1. Sn2H2Cl4 (P2_1/c): HSE06 hybrid DFT calculated band gap 4.36 eV
2. ZrNbCAs (P-3m1), (10-10) in-plane biaxial strain of +2.4%: GGA-PBEsol D(E) averaged from about 0.4 eV below to about 0.4 eV above EF 0.388 states/eV per atom, total energy per atom referenced to zero strain 15.37 meV/atom, ⟨σ∥⟩ (tension positive) 7.266 GPa
3. Mg3Cd2Zn3O8 (Cm), at 12 GPa: GLLB-SC direction-averaged hole mass mh (harmonic mean) 1.518 mₑ
4. Ti3MoAl2 (P-3m1), +0.75% uniaxial strain along [0001]: r2SCAN+rVV10 (remark: doubtful: the average over energy may be far from the value at the Fermi level itself, and can even change the other way) D(E) averaged from about 0.2 eV below to about 0.2 eV above EF 0.404 states/eV per atom
5. Pb4ZnSe3Te2 (R-3m): HSE06 hybrid DFT calculated band gap 0.61 eV
6. W4ReMo3Sn4 (Amm2), (100) in-plane biaxial strain of -0.75%: PET-MAD-S 1.6 (machine-learned potential) total energy per atom referenced to zero strain 1.711 meV/atom, ⟨σ∥⟩ (tension positive) -1.926 GPa
7. Sn2GeS6 (R-3): r2SCAN+rVV10 E_form -0.49 eV/atom
8. Ba2CaTe3 (P-3m1): GGA-PBEsol calculated direct band gap 1.917 eV
9. MoMn3Te4 (P-43m): GGA-PBEsol (remark: doubtful) magnetic moment 1.20 μ_B/atom
10. Y5NiSe4 (I4/m), (001) in-plane biaxial strain of +2.4%: r2SCAN meta-GGA lattice strain Δd/d0 of the (001) planes -0.772 %
11. PbCuAsS4 (I-4), 33% unlike-species pairs, I-4 ordering: GGA-PBEsol calculated band gap 0.00 eV
12. Nb12O29 (C2/m), (100) in-plane biaxial strain of -1.6%: SevenNet-l3i5 (machine-learned potential) total energy per atom referenced to zero strain 5.481 meV/atom, ⟨σ∥⟩ (tension positive) -3.732 GPa
13. Zr3TiS8 (P-43m): MACE-MPA-0 (machine-learned potential) mean atomic volume 20.4 Å^3/atom
14. SrPr2Sc2O7 (I4/mmm): r2SCAN meta-GGA magnetic moment 0.33 μ_B/atom
15. ZrTeSe4 (C2/m): r2SCAN+D3(BJ) E_form -0.78 eV/atom
16. Sc5PdSn4 (P4/mmm): PET-OMAD-S (machine-learned potential) bulk modulus B0 75 GPa